Computed values

With PBEsol on rescaled r2SCAN geometries, we obtain for cleavage through a sheet of Pb on Ir sites in the (111) plane of iridium (Fm-3m) (3.91 Pb per nm² or 1 per 4 primitive cells of the plane, neutral cell, cut between atomic planes 2.22 Å apart) (remark: not checked against measurements) a change in rigid work of separation per Pb atom relative to the pure crystal of -1.82 eV, a peak cohesive stress in unrelaxed cleavage, approximated by the stress at r2SCAN's peak-stress opening of 34.5 GPa and a relative change in maximum cleavage stress with respect to the pristine crystal, estimated at the separation where the r²SCAN traction peaks of -23.0 %.